Computed values

| Formula | Space group | System | Functional | Remark | Magnetic moment per atom [μB/atom] |
|---|---|---|---|---|---|
| Mg₃MnO₄(100) surface | I4/mmm | 10.6-Å-thick slab | DFT-HSE06 | not the ground state | 0.62 |
| ZrTiAg | - | (100) film, about 9 Å thick, with Hg for the outermost Ag | DFT-HSE06 | - | 0.11 |
| YIr₂O₆(11-20) surface | P-31m | 10.4-Å-thick slab | MS-B86bl | not the ground state; doubtful: the cells may differ in a second way, such as a distortion that only some of them made, so their differences needn't come from the stated change | 0.10 |
| Eu₂Ir₃Pt | R-3m | - | DFT-r2SCAN | - | 2.13 |
| RuCo₂Ni(11-20) surface | P-6m2 | 7.7-Å-thick slab | DFT-r2SCAN | - | 1.40 |
| FrRuF₆(11-20) surface | R-3m | 8.1-Å-thick slab | r²SCAN+D3(BJ) | - | 0.38 |
| NpSe₃ | P2₁/m | sheet, 1-layer slab | HSE06+D3(BJ) | - | 0.75 |
| Fe₈Pt(100) surface | I4/mmm | 4.3-Å-thick slab | HISS | - | 2.77 |